Compound	Space group	System	Method	Remark	Result
IrO2	P42/mnm	In migration by the vacancy mechanism, on Ir's site, paired with a vacancy of Ir, rich limits set by the pure elements or spontaneous vacancies, ignoring other compounds	PBEsol on r²SCAN geometries	the same calculation in r2SCAN missed its lab check; diffusion in real samples may be far faster	activation energy of diffusion with equilibrium vacancies, Ir-rich 7.58 eV; activation energy of diffusion with equilibrium vacancies, O-rich 4.93 eV
zirconium boride (ZrB2)	P6/mmm	Au diffusion by exchange with a vacancy, Zr sublattice, paired with V_Zr, rich limits at the elemental references or the onset of spontaneous vacancy formation, other compounds not considered	PBEsol on r²SCAN geometries	the same calculation in r2SCAN missed its lab check; may not be converged with the cell's size; diffusion in real samples may be far faster	activation energy of diffusion with equilibrium vacancies, Zr-rich 10.04 eV; activation energy of diffusion with equilibrium vacancies, B-rich 6.80 eV
trinickel silicide (Ni3Si)	Pm-3m	Re diffusion by exchange with a vacancy, Ni sublattice, paired with V_Ni, rich limits at the elemental references or the onset of spontaneous vacancy formation, other compounds not considered	RPBE on r²SCAN geometries	the same calculation in r2SCAN missed its lab check; diffusion in real samples may be far faster	activation energy of diffusion with equilibrium vacancies, Ni-rich 2.31 eV; activation energy of diffusion with equilibrium vacancies, Si-rich 1.74 eV
iridium monosilicide (IrSi)	Pnma	Co diffusion by exchange with a vacancy, substitutional on the Ir site, paired with an Ir vacancy, b < a < c setting, chemical potentials limited by the elemental phases or spontaneous vacancy formation, competing compounds neglected	RPBE on r²SCAN geometries	the same calculation in r2SCAN missed its lab check; diffusion in real samples may be far faster	activation energy of diffusion with equilibrium vacancies, Ir-rich 4.15 eV; activation energy of diffusion with equilibrium vacancies, Si-rich 2.82 eV
vanadium aluminium carbide (V2AlC)	P63/mmc	Re diffusion by exchange with a vacancy, occupying the Al lattice site, associated with a missing Al atom	r2SCAN	this method missed its lab check; diffusion in real samples may be far faster	Q with thermal equilibrium vacancies (relative to bulk Al) 4.50 eV
Ti3SiC2	P63/mmc	In migration by the vacancy mechanism, on Si's site, paired with a vacancy of Si	RPBE on r²SCAN geometries	the same calculation in r2SCAN missed its lab check; diffusion in real samples may be far faster	Q with thermal equilibrium vacancies (relative to bulk Si) 2.86 eV
nickel monosilicide (NiSi)	Pnma	Sc diffusion by exchange with a vacancy, substitutional on the Ni site, paired with a Ni vacancy, b < a < c setting, chemical potentials limited by the elemental phases or spontaneous vacancy formation, competing compounds neglected	optB86b-vdW on r²SCAN geometries	the same calculation in r2SCAN missed its lab check; an upper bound; diffusion in real samples may be far faster	activation energy of diffusion with equilibrium vacancies, Ni-rich 3.37 eV; activation energy of diffusion with equilibrium vacancies, Si-rich 2.39 eV
AlSc	Pm-3m	vanadium diffusion by exchange with a vacancy, Sc sublattice, paired with V_Sc, rich limits at the elemental references or the onset of spontaneous vacancy formation, other compounds not considered	r2SCAN	this method missed its lab check; the whole cell distorts, so it may depend on the cell's size; an upper bound; diffusion in real samples may be far faster	activation energy of diffusion with equilibrium vacancies, Sc-rich 2.63 eV; activation energy of diffusion with equilibrium vacancies, Al-rich 1.64 eV
niobium disilicide (NbSi2)	P6222	Y diffusion by exchange with a vacancy, Nb sublattice, paired with V_Nb, rich limits at the elemental references or the onset of spontaneous vacancy formation, other compounds not considered	optB86b-vdW on r²SCAN geometries	the same calculation in r2SCAN missed its lab check; an upper bound; diffusion in real samples may be far faster	activation energy of diffusion with equilibrium vacancies, Nb-rich 7.99 eV; activation energy of diffusion with equilibrium vacancies, Si-rich 6.40 eV
RuSi	Pm-3m	Au migration by the vacancy mechanism, on Si's site, paired with a vacancy of Si, rich limits set by the pure elements or spontaneous vacancies, ignoring other compounds	PBEsol on r²SCAN geometries	the same calculation in r2SCAN missed its lab check; may not be converged with the cell's size; diffusion in real samples may be far faster	activation energy of diffusion with equilibrium vacancies, Ru-rich 2.44 eV; activation energy of diffusion with equilibrium vacancies, Si-rich 3.36 eV
gold (Au)	Fm-3m	Si diffusion by exchange with a vacancy, occupying the Au lattice site, associated with a missing Au atom	PBEsol on r²SCAN geometries	the same calculation in r2SCAN missed its lab check on differences between solutes	Q with thermal equilibrium vacancies 0.70 eV; Q at fixed vacancy concentration 0.05 eV
zirconium disilicide (ZrSi2)	Cmcm	Cr diffusion by exchange with a vacancy, Zr-site substitution with a V_Zr partner, c < a < b setting, rich conditions bounded by elemental references or zero vacancy formation energy, other phases neglected	PBEsol on r²SCAN geometries	the same calculation in r2SCAN missed its lab check; may not be converged with the cell's size; an upper bound; diffusion in real samples may be far faster	activation energy of diffusion with equilibrium vacancies, Zr-rich 7.64 eV; activation energy of diffusion with equilibrium vacancies, Si-rich 5.36 eV
rhodium aluminide (RhAl)	Pm-3m	Si diffusion by exchange with a vacancy, Si_Rh + V_Rh start, lowest-energy pair with Si on the Al site, rich limits from the elemental phases or spontaneous vacancy formation, competing phases ignored	optB86b-vdW on r²SCAN geometries	the same calculation in r2SCAN missed its lab check; an upper bound; diffusion in real samples may be far faster	activation energy of diffusion with equilibrium vacancies, Rh-rich 4.45 eV; activation energy of diffusion with equilibrium vacancies, Al-rich 2.72 eV
hafnium metal (Hf)	P63/mmc	Ag diffusion by exchange with a vacancy, occupying the Hf lattice site, associated with a missing Hf atom	PBEsol on r²SCAN geometries	the same calculation in r2SCAN missed its lab check on differences between solutes	Q with thermal equilibrium vacancies 3.13 eV; Q at fixed vacancy concentration 0.78 eV
NbAl3	I4/mmm	Cu migration by the vacancy mechanism, on Al's site, paired with a vacancy of Al, rich limits set by the pure elements or spontaneous vacancies, ignoring other compounds	optB86b-vdW on r²SCAN geometries	the same calculation in r2SCAN missed its lab check; diffusion in real samples may be far faster	activation energy of diffusion with equilibrium vacancies, Nb-rich 3.18 eV; activation energy of diffusion with equilibrium vacancies, Al-rich 3.74 eV
molybdenum mononitride (MoN)	Pnma	K diffusion by exchange with a vacancy, substituting for Mo, with an Mo vacancy partner, cell setting b < c < a, rich conditions bounded by the elemental phases or by spontaneous vacancy formation, other compounds neglected	PBEsol on r²SCAN geometries	the same calculation in r2SCAN missed its lab check; the perfect host can distort, which makes this less sure; a structure wasn't relaxed in its final electronic state; diffusion in real samples may be far faster	activation energy of diffusion with equilibrium vacancies, Mo-rich 3.59 eV; activation energy of diffusion with equilibrium vacancies, N-rich 2.52 eV
molybdenum monophosphide (MoP)	P-6m2	Re diffusion by exchange with a vacancy, Mo sublattice, paired with V_Mo, rich limits at the elemental references or the onset of spontaneous vacancy formation, other compounds not considered	RPBE on r²SCAN geometries	the same calculation in r2SCAN missed its lab check; diffusion in real samples may be far faster	activation energy of diffusion with equilibrium vacancies, Mo-rich 5.78 eV; activation energy of diffusion with equilibrium vacancies, P-rich 4.53 eV
rhodium monosilicide (RhSi)	Pnma	Pd diffusion by exchange with a vacancy, substitutional on the Si site, paired with a Si vacancy, b < a < c setting, chemical potentials limited by the elemental phases or spontaneous vacancy formation, competing compounds neglected	PBEsol on r²SCAN geometries	the same calculation in r2SCAN missed its lab check; diffusion in real samples may be far faster	activation energy of diffusion with equilibrium vacancies, Rh-rich 1.79 eV; activation energy of diffusion with equilibrium vacancies, Si-rich 3.56 eV
tantalum(III) nitride (TaN)	P-62m	Pd diffusion by exchange with a vacancy, Ta sublattice, paired with V_Ta, rich limits at the elemental references or the onset of spontaneous vacancy formation, other compounds not considered	RPBE on r²SCAN geometries	the same calculation in r2SCAN missed its lab check; may not be converged with the cell's size; diffusion in real samples may be far faster	activation energy of diffusion with equilibrium vacancies, Ta-rich 5.63 eV; activation energy of diffusion with equilibrium vacancies, N-rich 3.67 eV
hafnium(IV) carbide (HfC)	Fm-3m	Si diffusion by exchange with a vacancy, Hf sublattice, paired with V_Hf, rich limits at the elemental references or the onset of spontaneous vacancy formation, other compounds not considered	r2SCAN	this method missed its lab check; a lower path may be missing; diffusion in real samples may be far faster	activation energy of diffusion with equilibrium vacancies, Hf-rich 10.50 eV; activation energy of diffusion with equilibrium vacancies, C-rich 9.06 eV
Ti5Si3	P63/mcm	Zr migration by the vacancy mechanism, on Ti's site, paired with a vacancy of Ti, rich limits set by the pure elements or spontaneous vacancies, ignoring other compounds	RPBE on r²SCAN geometries	the same calculation in r2SCAN missed its lab check; a structure wasn't relaxed in its final electronic state; diffusion in real samples may be far faster	activation energy of diffusion with equilibrium vacancies, Ti-rich 5.40 eV; activation energy of diffusion with equilibrium vacancies, Si-rich 4.20 eV
Mo2C	Pbcn	Nb migration by the vacancy mechanism, on Mo's site, paired with a vacancy of Mo, axes a < c < b, rich limits set by the pure elements or spontaneous vacancies, ignoring other compounds	r2SCAN	this method missed its lab check; diffusion in real samples may be far faster	activation energy of diffusion with equilibrium vacancies, Mo-rich 5.05 eV; activation energy of diffusion with equilibrium vacancies, C-rich 4.80 eV
nickel monoaluminide (NiAl)	Pm-3m	Ru diffusion by exchange with a vacancy, Ru_Al + V_Al start, lowest-energy pair with Ru on the Ni site, rich limits from the elemental phases or spontaneous vacancy formation, competing phases ignored	optB86b-vdW on r²SCAN geometries	the same calculation in r2SCAN missed its lab check; a lower, disordered structure isn't counted; an upper bound; diffusion in real samples may be far faster	activation energy of diffusion with equilibrium vacancies, Ni-rich 2.50 eV; activation energy of diffusion with equilibrium vacancies, Al-rich 3.57 eV
WC	P-6m2	Ge migration by the vacancy mechanism, on W's site, paired with a vacancy of W, rich limits set by the pure elements or spontaneous vacancies, ignoring other compounds	PBEsol on r²SCAN geometries	the same calculation in r2SCAN missed its lab check; diffusion in real samples may be far faster	activation energy of diffusion with equilibrium vacancies, W-rich 9.60 eV; activation energy of diffusion with equilibrium vacancies, C-rich 9.11 eV
divanadium nitride (V2N)	P-31m	Si diffusion by exchange with a vacancy, substitutional on the V site, paired with a V vacancy, chemical potentials limited by the elemental phases or spontaneous vacancy formation, competing compounds neglected	RPBE on r²SCAN geometries	the same calculation in r2SCAN missed its lab check; diffusion in real samples may be far faster	activation energy of diffusion with equilibrium vacancies, V-rich 4.47 eV; activation energy of diffusion with equilibrium vacancies, N-rich 3.20 eV
titanium monosilicide (TiSi)	Pnma	Ca diffusion by exchange with a vacancy, substituting for Si, with an Si vacancy partner, cell setting b < c < a, rich conditions bounded by the elemental phases or by spontaneous vacancy formation, other compounds neglected	PBEsol on r²SCAN geometries	the same calculation in r2SCAN missed its lab check; diffusion in real samples may be far faster	activation energy of diffusion with equilibrium vacancies, Ti-rich 2.44 eV; activation energy of diffusion with equilibrium vacancies, Si-rich 4.15 eV
vanadium(III) nitride (VN)	P-6m2	Ag diffusion by exchange with a vacancy, substitutional on the V site, paired with a V vacancy, chemical potentials limited by the elemental phases or spontaneous vacancy formation, competing compounds neglected	RPBE on r²SCAN geometries	the same calculation in r2SCAN missed its lab check; a structure wasn't relaxed in its final electronic state; diffusion in real samples may be far faster	activation energy of diffusion with equilibrium vacancies, V-rich 6.21 eV; activation energy of diffusion with equilibrium vacancies, N-rich 4.26 eV
TiRu	Pm-3m	Sn diffusion by exchange with a vacancy, Ru sublattice, paired with V_Ru, rich limits at the elemental references or the onset of spontaneous vacancy formation, other compounds not considered	optB86b-vdW on r²SCAN geometries	the same calculation in r2SCAN missed its lab check; a structure wasn't relaxed in its final electronic state; an upper bound; diffusion in real samples may be far faster	activation energy of diffusion with equilibrium vacancies, Ru-rich 6.56 eV; activation energy of diffusion with equilibrium vacancies, Ti-rich 5.04 eV
Ru2Al3	I4/mmm	Co migration by the vacancy mechanism, on Al's site, paired with a vacancy of Al, rich limits set by the pure elements or spontaneous vacancies, ignoring other compounds	PBEsol on r²SCAN geometries	the same calculation in r2SCAN missed its lab check; an upper bound; diffusion in real samples may be far faster	activation energy of diffusion with equilibrium vacancies, Ru-rich 2.77 eV; activation energy of diffusion with equilibrium vacancies, Al-rich 3.89 eV
metallic silver (Ag)	Fm-3m	K diffusion by exchange with a vacancy, occupying the Ag lattice site, associated with a missing Ag atom	PBEsol on r²SCAN geometries	the same calculation in r2SCAN missed its lab check on differences between solutes	Q with thermal equilibrium vacancies 1.29 eV; Q at fixed vacancy concentration 0.30 eV
AlMo3	Pm-3n	Ti diffusion by exchange with a vacancy, Mo sublattice, paired with V_Mo, rich limits at the elemental references or the onset of spontaneous vacancy formation, other compounds not considered	PBEsol on r²SCAN geometries	the same calculation in r2SCAN missed its lab check; an upper bound; diffusion in real samples may be far faster	activation energy of diffusion with equilibrium vacancies, Mo-rich 6.76 eV; activation energy of diffusion with equilibrium vacancies, Al-rich 6.44 eV
Ta2AlC	P63/mmc	Ca migration by the vacancy mechanism, starting from Ca on Al's site and a vacancy of Al, whose lowest pair has Ca moved to Ta's site	RPBE on r²SCAN geometries	the same calculation in r2SCAN missed its lab check; an upper bound; diffusion in real samples may be far faster	Q with thermal equilibrium vacancies (relative to bulk Al) 3.48 eV